Computed values

* tetragonal tin monoxide, sodium interstitial migration, q = +1: RPA+ on HSE06's orbitals (remark: this method missed its lab check) migration energy within the (0 0 1) plane 0.54 eV
* germanium (Ge), tantalum interstitial migration, q = +2, unpaired electrons: 3: HSE06 barrier to long-range migration in 3D 1.42 eV
* alpha-lead(II) oxide, lead vacancy migration, ion charge: 2, path: the easiest: r2SCAN+rVV10 on a learned potential's paths migration barrier 1.09 eV
* bixbyite indium oxide, boron interstitial migration, q = +3: r2SCAN (remark: this method missed its lab check) barrier to long-range migration in 3D 1.78 eV
* monoclinic hafnium oxide, indium interstitial migration, q = +3: RPA+ on r2SCAN's orbitals (remark: this method missed its lab check) migration energy within the (-1 0 2) plane 2.52 eV
* zircon-type hafnium silicate, diffusion of oxygen-site sulfur via oxygen vacancies, q = +2: HSE06 E_mig for 3D diffusion 2.51 eV
* LiH, Li migration by the vacancy mechanism, rock-salt, charge -1: RPA+ on r2SCAN's orbitals energy barrier of the shortest elementary jump (2.83 Å) 0.53 eV
* monoclinic zirconia, diffusion of zirconium-site lanthanum via zirconium vacancies, q = -5: HSE06 (remark: this method missed its lab check) migration barrier along [0 0 1] 2.78 eV
* diamond-cubic carbon, platinum interstitial migration, q = 0: r2SCAN E_mig for 3D diffusion 4.66 eV
* aluminum arsenide (AlAs), potassium interstitial migration, q = +1: RPA+ on HSE06's orbitals barrier to long-range migration in 3D 1.30 eV
* cadmium telluride (CdTe), boron interstitial migration, q = +1: RPA+ on HSE06's orbitals (remark: this method missed its lab check) barrier to long-range migration in 3D 0.62 eV
* SiC, Cl migration by the interstitial mechanism, 3C, charge -1: RPA+ on HSE06's orbitals (remark: At the lowest form or the saddle a carrier is only weakly bound, and spreads over much of the supercell; The program warned of gap_may_close; this method missed its lab check) barrier to long-range migration in 3D 1.50 eV